Calculated properties

HSE06 (relaxed in HSE06) gives a single N-for-O substitution in amorphous-phase InGaZnO₄ (at an O site originally bonded to Ga at 1.92 Å, Zn at 1.94 Å, Zn at 1.99 Å, Zn at 2.06 Å) (remark: a learned potential made the glass; not checked against measurements, and a related check on crystals missed; the RPA puts such levels lower in energy; one site in one model) a transition level below conduction band (+1/-1) of 1.22 eV.